DFT results

At the r2SCAN meta-GGA level, Ga₃Au₈Ba₃ (C2/m, #12) shows an average Bader charge of Ba of 1.36 e, an average Bader charge of Au of -0.69 e and an average Bader charge of Ga of 0.48 e.